Computed values

formula, symmetry, case, method, calculated E_g^dir [eV]
Al2PAs, P3m1, -2% biaxial strain in the (0001) plane, LDA, 1.997
W2Mo2Se7Te, Pm, +1% biaxial strain in the (001) plane, PBE+D3(BJ), 0.965